compound	symmetry	case	functional	remark	effective mass of electrons [mₑ]
C14H12F4At2N2	P21/c	-	optB88-vdW	doubtful	2.80
AlInO8Ta2	Cm	-	r2SCAN	doubtful	1.90
AuS2Cl	C2221	+1% uniaxial strain along [100]	TASK	-	0.70
Ba3SSi	Imma	-	r2SCAN	-	0.49
C6H5FN2	P-1	at 6 GPa	r²SCAN+D4	doubtful	3.46
C12H8AgN5O3	C2	-	rVV10	-	2.65
Ba3Ga2O6	I4/mmm	-	PBEsol	-	0.34
Ga4AlBN6	P3m1	-	HSE06	-	0.26
I2S2Zr	P-1	-	LDA	-	1.64
Sr6SbP5	P31m	-	r2SCAN	-	0.30
Sn3O4	P21/c	-	LAK	-	0.53
C2H4N2S2	P21/c	-	HSE06+D3(BJ)	-	1.09